| Compound | Symmetry | Theory | Remark | Result | measured |
|---|---|---|---|---|---|
| YPtZnAl2 | I4mm | PET-MAD-S 1.6 (machine-learned potential) | - | shear modulus (VRH average) 28.58 GPa; E_Hill 78.04 GPa; elastic stiffness constant C11 112.3 GPa; elastic stiffness constant C12 80.55 GPa; elastic stiffness constant C13 91.41 GPa; elastic stiffness constant C33 126.0 GPa | - |
| Ti10Zn8AlGa | I4/mmm | PET-OMat-S (machine-learned potential) | - | shear modulus (VRH average) 44.27 GPa; E_Hill 116.3 GPa; maximum phonon frequency at Γ (simulation cell) 315.4 1/cm; formation energy referenced to the P4/mmm phases of Ti5Zn4Al and Ti5Zn4Ga -0.082 meV per atom; polycrystalline Poisson's ratio ν (Hill average) 0.314; longitudinal wave velocity of the polycrystalline aggregate 5.289 km s⁻¹ | - |
| Mg2Cd2SeTe3 | Pm | PET-MAD-S 1.6 (machine-learned potential) | - | shear modulus (VRH average) 12.59 GPa; E_Hill 34.08 GPa; polycrystalline Poisson's ratio ν (Hill average) 0.353; longitudinal wave velocity of the polycrystalline aggregate 3.441 km s⁻¹; transverse acoustic velocity v_T in polycrystalline form 1.641 km s⁻¹; θ_D^el 172.0 K | - |
| Pt2NiAg | R-3m | EAM (force field) | - | shear modulus (VRH average) 54.04 GPa; E_Hill 148.0 GPa; elastic stiffness constant C11 320.9 GPa; elastic stiffness constant C12 179.8 GPa; elastic stiffness constant C13 131.0 GPa; elastic stiffness constant C33 226.1 GPa | - |
| KScSeTe | R3m | PET-OMAD-S+D3(BJ) (machine-learned potential) | - | shear modulus (VRH average) 26.13 GPa; E_Hill 65.06 GPa; elastic stiffness constant C11 77.45 GPa; elastic stiffness constant C12 20.55 GPa; elastic stiffness constant C13 28.31 GPa; elastic stiffness constant C33 73.66 GPa | - |
| NdIrInAl3Ga | Fmmm | SevenNet-l3i5 (machine-learned potential) | not the ground state | shear modulus (VRH average) 34.97 GPa; E_Hill 92.66 GPa; maximum phonon frequency at Γ (simulation cell) 329.9 1/cm; formation energy referenced to the P4/mmm phases of NdIrInGa4 and NdIrInAl4 -0.482 meV per atom; polycrystalline Poisson's ratio ν (Hill average) 0.325; longitudinal wave velocity of the polycrystalline aggregate 4.335 km s⁻¹ | - |
| B3PAsSb | Cm | MACE-MPA-0 (machine-learned potential) | - | shear modulus (VRH average) 61.12 GPa; E_Hill 160.6 GPa; polycrystalline Poisson's ratio ν (Hill average) 0.314; estimated Vickers hardness (empirical correlation) 9.230 GPa; longitudinal wave velocity of the polycrystalline aggregate 6.740 km s⁻¹; transverse acoustic velocity v_T in polycrystalline form 3.512 km s⁻¹ | - |
| nickel tungstate | P21/c | PET-OMat-S (machine-learned potential) | - | shear modulus (VRH average) 85.52 GPa; E_Hill 218.1 GPa; polycrystalline Poisson's ratio ν (Hill average) 0.275; longitudinal wave velocity of the polycrystalline aggregate 6.091 km s⁻¹; transverse acoustic velocity v_T in polycrystalline form 3.393 km s⁻¹; θ_D^el 499.5 K | - |
| NaAgC2 | P4/mmm | PET-OMat-S (machine-learned potential) | - | shear modulus (VRH average) 17.61 GPa; E_Hill 45.74 GPa; polycrystalline Poisson's ratio ν (Hill average) 0.299 | - |
| Zn2InPN4 | Pmn21 | PBEsol | - | shear modulus (VRH average) 85.34 GPa; E_Hill 220.5 GPa; polycrystalline Poisson's ratio ν (Hill average) 0.292; longitudinal wave velocity of the polycrystalline aggregate 6.943 km s⁻¹; transverse acoustic velocity v_T in polycrystalline form 3.763 km s⁻¹; θ_D^el 554.6 K | - |
| potassium pentafluoromanganate(III) | P4/mmm | PBEsol | not the ground state | shear modulus (VRH average) 9.34 GPa; E_Hill 24.83 GPa; elastic stiffness constant C11 41.77 GPa; elastic stiffness constant C12 6.38 GPa; elastic stiffness constant C13 12.68 GPa; elastic stiffness constant C44 4.37 GPa | - |
| Hf2V3W4 | Immm | PET-MAD-S 1.6 (machine-learned potential) | - | shear modulus (VRH average) 66.51 GPa; E_Hill 176.5 GPa; maximum phonon frequency at Γ (simulation cell) 285.1 1/cm; formation energy referenced to the I4/mmm phases of Hf5W4 and V5W4 10.80 meV per atom; polycrystalline Poisson's ratio ν (Hill average) 0.327; longitudinal wave velocity of the polycrystalline aggregate 4.274 km s⁻¹ | - |
| strontium orthosilicate | Fddd | MACE-MPA-0 (machine-learned potential) | - | shear modulus (VRH average) 35.03 GPa; E_Hill 92.21 GPa; maximum phonon frequency at Γ (simulation cell) 867.7 1/cm; polycrystalline Poisson's ratio ν (Hill average) 0.316; longitudinal wave velocity of the polycrystalline aggregate 5.682 km s⁻¹; transverse acoustic velocity v_T in polycrystalline form 2.945 km s⁻¹ | - |
| NbB3 | C2/c | MACE-MPA-0 (machine-learned potential) | - | shear modulus (VRH average) 112.3 GPa; E_Hill 300.9 GPa; polycrystalline Poisson's ratio ν (Hill average) 0.340 | - |
| Hg2Ge2P3As | C2 | r²SCAN | - | shear modulus (VRH average) 36.96 GPa; E_Hill 94.48 GPa; polycrystalline Poisson's ratio ν (Hill average) 0.278; longitudinal wave velocity of the polycrystalline aggregate 4.340 km s⁻¹; transverse acoustic velocity v_T in polycrystalline form 2.407 km s⁻¹; θ_D^el 279.7 K | - |
| ferroelectric lithium niobate | - | vdW-DF-cx | - | shear modulus (VRH average) 60.30 GPa; E_Hill 154.1 GPa; elastic stiffness constant C11 199.3 GPa; elastic stiffness constant C12 62.88 GPa; elastic stiffness constant C13 72.72 GPa; elastic stiffness constant C33 229.0 GPa | shear modulus 66.86 GPa (trigonal, single crystal, 298 K, Hill average of single-crystal constants, adiabatic, ultrasonic pulse), Young's modulus 170 GPa, C11 203 GPa (trigonal, 298 K), C12 54 GPa (trigonal, single crystal, 298 K, adiabatic), C13 75 GPa (trigonal, single crystal, 293 K, ultrasonic), C33 234.18 GPa (single crystal, constant field) |
| IrAgGe2 | Pmn21 | MACE-MPA-0 (machine-learned potential) | - | shear modulus (VRH average) 37.66 GPa; E_Hill 102.1 GPa; polycrystalline Poisson's ratio ν (Hill average) 0.355; longitudinal wave velocity of the polycrystalline aggregate 3.943 km s⁻¹; transverse acoustic velocity v_T in polycrystalline form 1.868 km s⁻¹; θ_D^el 242.7 K | - |
| FrAgSnCl6 | P312 | HISS | - | shear modulus (VRH average) 4.12 GPa; E_Hill 11.20 GPa; elastic stiffness constant C11 21.92 GPa; elastic stiffness constant C12 13.96 GPa; elastic stiffness constant C13 8.71 GPa; elastic stiffness constant C33 15.87 GPa | - |
| Zr2Si2TeS | P4mm | PET-OMat-S (machine-learned potential) | - | shear modulus (VRH average) 50.98 GPa; E_Hill 124.4 GPa; elastic stiffness constant C11 195.0 GPa; elastic stiffness constant C12 45.18 GPa; elastic stiffness constant C13 38.17 GPa; elastic stiffness constant C33 85.20 GPa | - |
| CdSn5Te5S | Cm | SevenNet-l3i5 (machine-learned potential) | - | shear modulus (VRH average) 14.01 GPa; E_Hill 36.07 GPa; maximum phonon frequency at Γ (simulation cell) 171.5 1/cm; polycrystalline Poisson's ratio ν (Hill average) 0.287; longitudinal wave velocity of the polycrystalline aggregate 2.777 km s⁻¹; transverse acoustic velocity v_T in polycrystalline form 1.518 km s⁻¹ | - |
| Ag3AsSe4 | Pmn21 | r²SCAN | - | shear modulus (VRH average) 11.08 GPa; E_Hill 30.25 GPa; polycrystalline Poisson's ratio ν (Hill average) 0.365; longitudinal wave velocity of the polycrystalline aggregate 2.983 km s⁻¹; transverse acoustic velocity v_T in polycrystalline form 1.374 km s⁻¹; θ_D^el 157.1 K | - |
| Ru7Rh2Ni | P3m1 | PET-OMat-S (machine-learned potential) | - | shear modulus (VRH average) 142.0 GPa; E_Hill 362.6 GPa; elastic stiffness constant C11 485.1 GPa; elastic stiffness constant C12 165.1 GPa; elastic stiffness constant C13 156.7 GPa; elastic stiffness constant C33 513.0 GPa | - |
| Sc6HfTi3N8 | Cm | MACE-MPA-0 (machine-learned potential) | - | shear modulus (VRH average) 73.76 GPa; E_Hill 192.1 GPa; maximum phonon frequency at Γ (simulation cell) 581.1 1/cm; formation energy referenced to the R-3m phases of Sc3Hf2N4 and Sc3Ti2N4 3.008 meV per atom; polycrystalline Poisson's ratio ν (Hill average) 0.302; longitudinal wave velocity of the polycrystalline aggregate 7.008 km s⁻¹ | - |
| NaSrRhF6 | P312 | SevenNet-l3i5 (machine-learned potential) | - | shear modulus (VRH average) 21.47 GPa; E_Hill 56.85 GPa; elastic stiffness constant C11 82.84 GPa; elastic stiffness constant C12 43.90 GPa; elastic stiffness constant C13 43.00 GPa; elastic stiffness constant C33 63.70 GPa | - |